formula, space group, system, method, remark, top optical phonon [cm-1]
BaRhAsO6, P312, on the lattice of BaRhSbO6, optPBE-vdW, without LO-TO splitting, 625